(Bi, Sc) co-substituted perovskite CaTiO<sub>3</sub> (4 Bi on Ca sites and 4 Sc on Ti sites per 8 formula units), one quasi-random cell, stress-free, space group Cc, pseudocubic axes a ≤ b ≤ c / DFT (LDA) (remark: the same calculation in r2SCAN+rVV10 missed its lab check; the perovskite cell's tilts and polarity may come from its cation order; the cell is polar, so this may be a frozen ferroelectric's response) / soft-mode frequency along a 76 cm-1 / soft-mode frequency along b 76 cm-1 / soft-mode frequency along c 46 cm-1 / soft-mode share of the ionic permittivity along a 0.10 / soft-mode share of the ionic permittivity along b 0.10 / soft-mode share of the ionic permittivity along c 0.28
8-formula-unit SrHfO<sub>3</sub> perovskite supercell with 4 Sn substituted for Hf, one quasi-random cell, stress-free, space group P-1, pseudocubic axes a ≤ b ≤ c / DFT-PBEsol (remark: the same calculation in r2SCAN+rVV10 missed its lab check) / soft-mode frequency along a 131 cm-1 / soft-mode frequency along b 139 cm-1 / soft-mode frequency along c 220 cm-1 / soft-mode share of the ionic permittivity along a 0.15 / soft-mode share of the ionic permittivity along b 0.14 / soft-mode share of the ionic permittivity along c 0.18
8-formula-unit PbTiO<sub>3</sub> perovskite supercell with 4 Zr substituted for Ti, one quasi-random cell, stress-free, space group Cc, pseudocubic axes a ≤ b ≤ c / DFT-PBEsol (remark: the same calculation in r2SCAN+rVV10 missed its lab check; the cell is polar, so this may be a frozen ferroelectric's response) / soft-mode frequency along a 59 cm-1 / soft-mode frequency along b 76 cm-1 / soft-mode frequency along c 76 cm-1 / soft-mode share of the ionic permittivity along a 0.53 / soft-mode share of the ionic permittivity along b 0.31 / soft-mode share of the ionic permittivity along c 0.31
perovskite SrHfO<sub>3</sub>:Bi,Na (1 Bi_Sr + 1 Na_Sr per 8 f.u.), lowest arrangement found, stress-free, space group P1, pseudocubic axes a ≤ b ≤ c / DFT-PBEsol (remark: the same calculation in r2SCAN+rVV10 missed its lab check; functionals give different space groups; the cell is polar, so this may be a frozen ferroelectric's response) / soft-mode frequency along a 27 cm-1 / soft-mode frequency along b 47 cm-1 / soft-mode frequency along c 27 cm-1 / soft-mode share of the ionic permittivity along a 0.34 / soft-mode share of the ionic permittivity along b 0.21 / soft-mode share of the ionic permittivity along c 0.63